(101)-oriented α-cristobalite SiO2 with 4.9 single surface silanol groups per square nanometer, etch step (*O)2Si(OH)2 + H2O(g) → (*O)Si(OH)3 + *OH (H2O breaking the Si-O back bond; once the site has reacted with 1 H2O), simulation cell of 1.63 nm² by RPBE//r2SCAN+rVV10 (remark: not checked against measurements) => adsorption energy before reaction (negative if bound) -0.40 eV, reaction energy (from the separated reactants to the product) 0.25 eV, reaction energy (from the separated reactants to the product, at the best site found) 0.15 eV